Task: estimate the ωB97M-V/C-PCM//B3LYP-D4 result for the reaction H2O2 + Te(GeH3)(GeH2OH) → H2O + Te(GeH3)(OGeH2OH) in aqueous solution (undissociated molecules at 1 mol/L in pure water, no explicit solvent) (remark: checked against only a few measurements).
Answer: ΔG at 25 °C -223.9 kJ/mol

Task: estimate the LC-ωPBE-D3(BJ)/SMD//B3LYP-D4 result for the reaction H2O2 + GeH(OH)(SiH3)2 → H2O + GeH(OH)(SiH3)(OSiH3) in aqueous solution (undissociated molecules at 1 mol/L in pure water, no explicit solvent) (remark: checked against only a few measurements).
Answer: ΔG at 25 °C -440.9 kJ/mol

Q: What does LC-ωPBE-D3(BJ)/SMD//B3LYP-D4 give for the reaction H2O2 + In(OH)2(OGa(OH)2(H2O))(H2O) → Ga(OH)2(OOH)(H2O) + In(OH)3(H2O) in water (undissociated molecules at 1 mol/L in pure water, no explicit solvent) (remark: checked against only a few measurements)?
A: The ΔG at 25 °C is 46.6 kJ/mol.

Q: What does ωB97M-V/SMD//B3LYP-D4 give for the reaction HF + Al(OH)2(SbH2)(H2O) → AlF(OH)2(H2O) + SbH3 in aqueous solution (undissociated molecules at 1 mol/L in pure water, no explicit solvent) (remark: checked against only a few measurements; the continuum hydrates HF too weakly)?
A: The ΔG at 25 °C is -143.4 kJ/mol and the Δ_rE (electronic) is -135.6 kJ/mol.